DFT results

An In atom (neighbours O at 2.07, 2.11, 2.13, 2.15 and 2.23 Å; nearest metal Ga at 3.20 Å; 2.54 Å from the defect) at an O vacancy (charge +1; the missing O was bonded to 3 In and 1 Ga; nearest metals Ga at 1.8 Å, In at 2.3 Å, In at 2.5 Å, In at 2.7 Å and Ga at 3.3 Å) in low-density non-crystalline InGaZnO$_4$ (mass density 5.53 g/cm³) was studied in LAK on r2SCAN geometries (remark: not checked against measurements; a learned potential made the glass; the isotropic part lacks core polarization; this form is never the stable one in HSE06), where its isotropic ¹¹⁵In hyperfine coupling equals 27.0 MHz, its principal ¹¹⁵In hyperfine value (smallest in size) equals 24.7 MHz, its principal ¹¹⁵In hyperfine value (middle in size) equals 25.1 MHz and its principal ¹¹⁵In hyperfine value (largest in size) equals 31.3 MHz.
An In atom (neighbours O at 2.05, 2.09, 2.12 and 2.17 Å; nearest metal Ga at 3.00 Å; 2.14 Å from the defect) with the most spin in its sphere at an O vacancy (charge +1; the missing O was bonded to 3 In and 1 Ga; nearest metals Ga at 2.1 Å, In at 2.1 Å, In at 2.3 Å, In at 2.5 Å and Ga at 3.3 Å) in amorphous In-Ga oxide (In:Ga = 1:1) was studied in HSE06 on r2SCAN geometries (remark: not checked against measurements; a learned potential made the glass; this method's Ga and In couplings were 30 to 70% too small in two measured radicals; the isotropic part lacks core polarization; this form is never the stable one in HSE06), where its isotropic ¹¹⁵In hyperfine coupling equals 2349 MHz, its principal ¹¹⁵In hyperfine value (smallest in size) equals 2270 MHz, its principal ¹¹⁵In hyperfine value (middle in size) equals 2275 MHz and its principal ¹¹⁵In hyperfine value (largest in size) equals 2502 MHz.
An In atom (neighbours O at 2.12, 2.12, 2.16, 2.17 and 2.19 Å; nearest metal Zn at 2.99 Å; 4.8 Å from the defect) at an O vacancy (charge +1; the missing O was bonded to 3 In and 1 Zn; nearest metals Zn at 1.8 Å, In at 2.1 Å, In at 2.1 Å, In at 2.9 Å and In at 3.1 Å) in amorphous In-Zn oxide (In:Zn = 1:1) was studied in HSE06 on r2SCAN geometries (remark: not checked against measurements; a learned potential made the glass; it may ionize in a larger cell; this method's Ga and In couplings were 30 to 70% too small in two measured radicals; the isotropic part lacks core polarization; this form is never the stable one in HSE06), where its isotropic ¹¹⁵In hyperfine coupling equals 68.4 MHz, its principal ¹¹⁵In hyperfine value (smallest in size) equals 67.2 MHz, its principal ¹¹⁵In hyperfine value (middle in size) equals 67.4 MHz and its principal ¹¹⁵In hyperfine value (largest in size) equals 70.7 MHz.
Within HSE06 on r2SCAN geometries, an In atom (neighbours O at 2.07, 2.14, 2.14, 2.21 and 2.31 Å; nearest metal Ga at 2.96 Å; 5.26 Å from the defect) at an O vacancy (charge +1; the missing O was bonded to 1 In, 2 Ga and 1 Zn; nearest metals Ga at 1.8 Å, In at 1.9 Å, Ga at 2.1 Å, Zn at 2.5 Å and Zn at 3.5 Å) in amorphous In-Ga-Zn oxide (In:Ga:Zn = 1:2:1) (remark: not checked against measurements; a learned potential made the glass; this method's Ga and In couplings were 30 to 70% too small in two measured radicals; the isotropic part lacks core polarization; this form is never the stable one in HSE06) is found to have an isotropic ¹¹⁵In hyperfine coupling of 104 MHz, a principal ¹¹⁵In hyperfine value (smallest in size) of 101 MHz, a principal ¹¹⁵In hyperfine value (middle in size) of 101 MHz and a principal ¹¹⁵In hyperfine value (largest in size) of 109 MHz.